Computed values

Cs2NiAs2 [C2/c], Bi substituting for As, 1 in 12; HSE06; computed widest gap in the density of states around EF: 1.546 eV; computed electronic gap between occupied and empty levels: 1.546 eV
Cs2MoOCl5 [I4mm], (100) surface, 10.7 Å film; HSE12s; computed band gap: 2.94 eV
Sc3AgRh2Ge3 [Amm2]; PBEsol+DMFT; computed band gap: 0.00 eV
TiS [P63/mmc], Sn substituting for Ti, 1 in 18; r2SCAN; unit-cell parameter a: 3.319 Å; lattice constant c: 6.448 Å; avg. dopant–NN distance (6 neighbors): 2.650 Å; lattice volume change on a per-atom basis: 3.765 %
TaAu, slab model of the (101) surface, ~12 Å thick ({111} of the parent cubic lattice); rev-vdW-DF2; vacuum work function: 4.91 eV
LaCuNiGe2 (100) surface [P4/nmm, #129], t_film = 4.2 Å; r2SCAN+rVV10; density of electronic states g(E) within roughly 0.2 eV on either side of the Fermi level: 0.446 states/eV per atom
VHf2S6 [P-31m, #162]; r2SCAN+rVV10; atomic volume: 20.9 Å³ per atom
Sc2Zn [I4/mmm], (100) surface, 9.8 Å film; HSE06; vacuum work function: 3.34 eV